Simulation summary

r2SCAN+rVV10 gives the band of the Hf-O stretch of OH bonded to Hf (mixed with the Zr-O stretch of O bonded to Hf and Zr; one mode per cell) at the reacting site after the step Hf-O-H* + ZrCl4 → Hf-O-ZrCl3* + HCl (earlier: HfCl4 binds at O-H and loses Cl as HCl, then H2O replaces the grafted group's Cl with OH, releasing HCl (three times)) on (101) surface of α-cristobalite SiO$_{2}$ with 4.9 Q³ silanols/nm² (supercell cross-section 1.6 nm²) (remark: not checked against measurements; the product may have lower forms; less sure, as it couples to atoms that were held) an infrared intensity (per cell, field normal to the surface) of 9.8 km/mol. r2SCAN+rVV10 gives the band of the rock of CH3 bonded to C (mixed with the C-C stretch of CH3 bonded to C; rock of CH3 bonded to N; the lower in wavenumber of 2 such; 3 modes per cell) at the reacting site after the step Si-H* + Hf(NEtMe)4 → Si-Hf(NEtMe)3* + HNEtMe on Si(100)-(2×1) with the dangling bond of each dimer atom saturated by H (supercell cross-section 1.2 nm²) (remark: not checked against measurements; the product may have lower forms) an infrared intensity (per cell, field normal to the surface) of 2.4 km/mol.